Calculated properties

Sc$_{2}$Ti$_{6}$AsP$_{3}$ (space group Amm2) by PBEsol => heat of formation -1.11 eV per atom